First-principles data

[DFT (r2SCAN)] hcp elemental barium(0001) slab (space group P6_3/mmc), 3.6 Å thick layer: density of states within about 0.2 eV of the Fermi level = 4.610 states/eV per atom
[DFT (r2SCAN)] Zr6B2CS3 (space group C2/m), (100) surface, 22.5 Å film: density of states within about 0.2 eV of the Fermi level = 0.308 states/eV per atom
[HISS] MgScY2 (space group P4mm): density of states within about 0.2 eV of the Fermi level = 0.838 states/eV per atom, mean Fermi velocity = 2.934 10⁵ m/s
[vdW-DF3-opt2] TiTa2W2Mo4 (space group C2/m), (001) surface, 13.4 Å film: density of states within about 0.2 eV of the Fermi level = 0.686 states/eV per atom
[HISS] As2Ca6Ni(10-10) slab (space group P-62m), 20.4 Å thick layer: density of states within about 0.2 eV of the Fermi level = 0.384 states/eV per atom
[PBEsol+SOC] MgGdAg (space group P-62m) (remark: not the ground state): density of states within about 0.2 eV of the Fermi level = 1.325 states/eV per atom, largest spin moment on one atom = 6.796 μB, largest orbital moment on one atom, in size = 0.127 μB
[DFT (r2SCAN)] Al2B2CoMn2(100) slab (space group Cmmm), 5.7 Å thick layer: density of states within about 0.2 eV of the Fermi level = 0.388 states/eV per atom, spin polarisation near the Fermi level = 6.93 %, largest spin moment on one atom = 3.009 μB
[DFT (r2SCAN)] Cu4Ga2ScZr(11-20) slab (space group P-6m2), 8.3 Å thick layer: density of states within about 0.2 eV of the Fermi level = 0.729 states/eV per atom
[DFT (LDA)] Cr4Ni (space group Fmmm): density of states within about 0.2 eV of the Fermi level = 0.899 states/eV per atom
[hybrid DFT (HSE06)] C4TaZr4(100) slab (space group I4/m), 7.3 Å thick layer: density of states within about 0.2 eV of the Fermi level = 0.317 states/eV per atom
[DFT-PBEsol] CrPd4, (001) thin film, ≈8-Å-thick layer (remark: not the ground state): density of states within about 0.2 eV of the Fermi level = 1.262 states/eV per atom, spin polarisation near the Fermi level = 53.61 %, largest spin moment on one atom = 3.303 μB
[vdW-DF-cx] CoPSc(010) slab (space group Pnma), 9.3 Å thick layer: density of states within about 0.2 eV of the Fermi level = 0.743 states/eV per atom
[MGGAC] MoS2Te2Zr (space group Cm), nanosheet, number of layers: 2: density of states within about 0.2 eV of the Fermi level = 0.657 states/eV per atom
[r2SCAN+SOC] La2SbSe (space group R-3m): density of states within about 0.2 eV of the Fermi level = 0.430 states/eV per atom, mean Fermi velocity = 5.728 10⁵ m/s
[vdW-DF-cx] IrNi4, (100) thin film, ~8 Å thick ({310} of the parent cubic lattice), outermost Ni replaced by Pt: density of states within about 0.2 eV of the Fermi level = 1.691 states/eV per atom, spin polarisation near the Fermi level = -12.76 %, largest spin moment on one atom = 0.572 μB
[hybrid DFT (HSE06)] Ag4BaSb2(100) slab (space group P4_2/mnm), 4.2 Å thick layer: density of states within about 0.2 eV of the Fermi level = 0.207 states/eV per atom